amorphous In-Zn mixed oxide with a molar In-to-Zn ratio of 2:1, 14 O atoms (those within 4 Å of the defect) at an O vacancy (charge +2; the missing O was bonded to 3 In and 1 Zn; nearest metals Zn at 2.0 Å, In at 2.4 Å, In at 2.5 Å, In at 2.6 Å and In at 3.3 Å) by DFT-r2SCAN (remark: not checked against measurements; a learned potential made the glass; without the cell's charged background, about 0.2 eV higher per unit of positive charge) → average initial-state O 1s core-level binding energy shift relative to the same atoms in the defect-free structure 0.30 eV
amorphous In-Ga mixed oxide with a molar In-to-Ga ratio of 1:5, 20 O atoms (those within 4 Å of the defect) at an O vacancy holding two H (charge 0; as two H on metals; the missing O was bonded to 3 Ga; nearest metals Ga at 2.0 Å, Ga at 2.1 Å, Ga at 2.5 Å, Ga at 3.4 Å and In at 3.5 Å) by DFT-r2SCAN (remark: not checked against measurements; a learned potential made the glass) → average initial-state O 1s core-level binding energy shift relative to the same atoms in the defect-free structure -0.09 eV